compound & symmetry & system & method & remark & total magnetic moment per atom [μ_B/atom] & measured \\
\hline
tetragonal RuRh$_2$Co$_2$ & I4/mmm, #139 & (110)-oriented surface, 7.5 Å film & PBEsol & - & 0.75 & - \\
tetragonal TbVO$_4$ & I4$_1$/amd, #141 & - & MS2 & - & 1.00 & - \\
trigonal Co$_2$Ni & P$\bar{3}$m1, #164 & (0001)-oriented surface, 12.0 Å film & r²SCAN & - & 1.45 & - \\
hcp Ni & P6$_3$/mmc, #194 & - & revPBE & doubtful & 0.65 & Ni (Fm-3m): saturation moment per atom 0.6 μB (bulk) \\